Computed values

- substitutional H on an O site (H_O) in amorphous InGaZnO4 quenched at 270 K/ps, q = +1, H–In = 1.92 and 2.06 Å, nearest O at 2.62 Å from H: r²SCAN (remark: a learned potential made the glass; this method's wavenumbers just missed their lab check) frequency of the highest harmonic H mode 1214 cm^-1, Bader charge on H -0.46 e